baddeleyite-type hafnium dioxide, interstitial iron (Fe(i)), charge +1, spin 3/2, about Ci symmetry, nucleus: Hf with 7 O at 2.03 to 2.26 Å, 4.68 Å from the atom with the most spin, mean of 2 alike by HSE06 (remark: hardly checked against measurements for such a metal; the isotropic part lacks core polarization) -> ¹⁷⁷Hf A-tensor eigenvalue of smallest magnitude 0.58 MHz, ¹⁷⁷Hf principal hyperfine coupling constant (middle by magnitude) 0.60 MHz, ¹⁷⁷Hf A-tensor eigenvalue of largest magnitude 0.96 MHz
HfZrO4 (space group Pc), C on O's site, polar orthorhombic phase, Hf and Zr in alternate (001) planes, charge +1, spin 1/2, on the O site with 2 Hf and 2 Zr at a mean 2.19 Å, about C1 symmetry, nucleus: Hf with 6 O at 2.06 to 2.25 Å and 1 C at 2.36 Å, 2.36 Å from the atom with the most spin by HSE06 (remark: this charge is never the stable one; the isotropic part lacks core polarization) -> ¹⁷⁷Hf A-tensor eigenvalue of smallest magnitude 68.1 MHz, ¹⁷⁷Hf principal hyperfine coupling constant (middle by magnitude) 69.3 MHz, ¹⁷⁷Hf A-tensor eigenvalue of largest magnitude 91.6 MHz